compound, case, functional, remark, E_form (E_F at midgap) [eV]
CdI2-type SnSe2, "N incorporated on the Se sublattice (N_Se), optimal growth conditions for forming the defect", r2SCAN+rVV10 with HSE06 band edges, -, 3.38
α-V2O5, "vanadium interstitial, optimal growth conditions for forming the defect", r2SCAN+rVV10 with HSE06 band edges, further charges may be stable, -0.29